PBEsol predicts that a neutral vanadium-on-actinium antisite in tetragonal AcZn2VN4 (space group I-42m) (periodic cell with 32 atoms) has a net spin magnetic moment per cell of 2 μB and a largest local magnetic moment (spin contribution) of 1.196 μB.
optPBE-vdW predicts that the neutral point defect V(Br) (4-fold site) in orthorhombic Li2FeBr4 (space group Cmmm) (periodic cell with 28 atoms) has a net spin magnetic moment per cell of 15 μB and a largest local magnetic moment (spin contribution) of 3.353 μB.
PBEsol gives the neutral point defect H(i) in tetragonal Cs2KZrOF5 (space group I4mm) (periodic cell with 30 atoms) a net spin magnetic moment per cell of 0.999 μB and a largest local magnetic moment (spin contribution) of 0.568 μB.
r2SCAN predicts that the point defect Sb(Pb) in monoclinic PbTiO3 (space group P2_1/m) (site fraction 1/6) has a net spin magnetic moment per cell of 1 μB and a largest local magnetic moment (spin contribution) of 0.362 μB.
PBEsol gives the point defect P(S) in orthorhombic Mg2OS (space group Pmmn) (site fraction 1/8) a net spin magnetic moment per cell of 1 μB and a largest local magnetic moment (spin contribution) of 0.375 μB.
PBEsol predicts that the point defect Ge(B) in rhombohedral SrGa2B2O7 (space group R32) (site fraction 1/8) has a net spin magnetic moment per cell of 1 μB and a largest local magnetic moment (spin contribution) of 0.153 μB.
vdW-DF2 predicts that Zn substituting for Fe in Sr3Fe3Si2SbO14 (space group P321) (1 in 6) (remark: not the ground state) has a net spin magnetic moment per cell of 24 μB and a largest local magnetic moment (spin contribution) of 3.977 μB.
AM05 gives Mo substituting for Bi (site 2 of 2) in BiTaO4 (space group P-1) (1 in 4) a net spin magnetic moment per cell of 3 μB and a largest local magnetic moment (spin contribution) of 2.389 μB.